Calculations on In4GaAs5 (space group Imm2) with PET-MAD-S 1.6+D3(BJ) (machine-learned potential) yield an enthalpy of formation of -0.37 eV atom⁻¹.

With WC, we obtain for TaZr₂C₃ (space group I4/mmm, no. 139) a density of electronic states g(E) within roughly 0.2 eV on either side of the Fermi level of 0.239 states/eV per atom.

With PBE, we obtain for TaVO₅ (space group P2₁/m, no. 11) (lattice parameters set to TaNbO₅ values) a mean nearest-neighbour distance of 1.831 Å.

With HSE06, we obtain for ordered Hf₀.₇₅Zr₀.₂₅S₂ (space group P3̄m1, no. 164) a theoretical electronic band gap of 1.63 eV.